Ru<sub>8</sub>Ni (space group I4/mmm, #139) / HSE06 hybrid DFT / density of states within about 0.2 eV of the Fermi level 0.803 states/eV per atom
NbSbTe (space group P4/nmm, #129) / DFT (PBEsol) / density of states within about 0.2 eV of the Fermi level 1.050 states/eV per atom
Ru<sub>3</sub>Ni<sub>2</sub>Cu (space group P4mm, #99), -0.75% biaxial strain in the (001) plane / EV93 / density of states within about 0.2 eV of the Fermi level 1.256 states/eV per atom
Zr<sub>6</sub>FeGaSn (space group P-6, #174), -3% biaxial strain in the (0001) plane / LAK / density of states within about 0.2 eV of the Fermi level 1.202 states/eV per atom